β-Ga$_2$O$_3$, substitutional C impurity at the O site next to a substitutional Li impurity at the Ga site (CO–LiGa), charge +1, spin 1/2, on the Ga site with 6 O at a mean 2.00 Å and the O site with 4 Ga at a mean 2.01 Å, about Cs symmetry, nucleus: O with 4 Ga at 1.85 to 2.09 Å, 3.87 Å from the atom with the most spin, mean of 2 alike; DFT-HSE06 (remark: this charge is never the stable one); ¹⁷O Fermi contact term: -4.39 MHz; uniaxial hyperfine constant b of the oxygen-17 nucleus (A∥ = a + 2b): -0.97 MHz; ¹⁷O nuclear quadrupole coupling e²Qq/h: -2.82 MHz; quadrupolar asymmetry parameter η$_Q$: 0.10; atomic spin population (Voronoi partitioning): 0.005 electrons; integrated s spin density inside the atomic PAW sphere: 0.001 electrons
gaseous RhO, name: rhodium monoxide; G0W0@ωB97X-D3(BJ)//ωB97X-D3(BJ) (remark: not checked against measurements); binding energy of occupied level 7 counted down from the HOMO, degenerate levels counted once: 13.6 eV; binding energy of occupied level 8 counted down from the HOMO, degenerate levels counted once: 14.1 eV; binding energy of occupied level 9 counted down from the HOMO, degenerate levels counted once: 26.5 eV; binding energy of occupied level 10 counted down from the HOMO, degenerate levels counted once: 28.7 eV